First-principles data

## C11H12O7S (P2_1/m, No. 11)
r2SCAN+rVV10 results
V_zz(S): -21.0 ×10²¹ V/m²
S-site field-gradient asymmetry parameter: 0.46
absolute value of the nuclear quadrupole coupling constant of sulfur: 35.2 MHz
highest nuclear quadrupole resonance frequency of sulfur: 18.2 MHz

## Y-Mg-Rh compound YMgRh (P-62m, No. 189)
r2SCAN results
V_zz(Y): 1.88 ×10²¹ V/m²
Y-site field-gradient asymmetry parameter: 0.81
V_zz(Mg): -0.68 ×10²¹ V/m²
Mg-site field-gradient asymmetry parameter: 0.78
absolute value of the nuclear quadrupole coupling constant of magnesium: 3.28 MHz
highest nuclear quadrupole resonance frequency of magnesium: 0.901 MHz

## SSb2Y3 (Immm, No. 71)
r2SCAN+rVV10 results
V_zz(Sb): -1.12 ×10²¹ V/m²
Sb-site field-gradient asymmetry parameter: 0.72
absolute value of the nuclear quadrupole coupling constant of antimony: 14.7 MHz
highest nuclear quadrupole resonance frequency of antimony: 4.08 MHz
V_zz(S): -1.44 ×10²¹ V/m²
S-site field-gradient asymmetry parameter: 0.00

## CaLaSb4 (Cmmm)
r2SCAN+rVV10 results
V_zz(Ca): -1.61 ×10²¹ V/m²
Ca-site field-gradient asymmetry parameter: 0.09
absolute value of the nuclear quadrupole coupling constant of calcium: 1.58 MHz
highest nuclear quadrupole resonance frequency of calcium: 0.339 MHz
V_zz(La): -7.56 ×10²¹ V/m²
La-site field-gradient asymmetry parameter: 0.01

## C13H17NO2S (P-1, No. 2)
r2SCAN+rVV10 results
V_zz(N): -7.28 ×10²¹ V/m²
N-site field-gradient asymmetry parameter: 0.50
absolute value of the nuclear quadrupole coupling constant of nitrogen: 3.60 MHz
highest nuclear quadrupole resonance frequency of nitrogen: 3.15 MHz
V_zz(S): -19.4 ×10²¹ V/m²
S-site field-gradient asymmetry parameter: 1

## Ba-Ni compound BaNi2 (P2_1/m, No. 11)
r2SCAN+rVV10 results
V_zz(Ba): -6.82 ×10²¹ V/m²
Ba-site field-gradient asymmetry parameter: 0.80
absolute value of the nuclear quadrupole coupling constant of barium: 38.9 MHz
highest nuclear quadrupole resonance frequency of barium: 21.4 MHz

## InSeTe (P2_1/c, No. 14)
r2SCAN+rVV10 results
V_zz(In): -8.90 ×10²¹ V/m²
In-site field-gradient asymmetry parameter: 0.70
absolute value of the nuclear quadrupole coupling constant of indium: 166 MHz
highest nuclear quadrupole resonance frequency of indium: 26.6 MHz
V_zz(Te): -34.9 ×10²¹ V/m²
Te-site field-gradient asymmetry parameter: 0.11

## Sc6C2Sb3 (I4/mmm)
r2SCAN results
V_zz(C): -0.19 ×10²¹ V/m²
C-site field-gradient asymmetry parameter: 0.00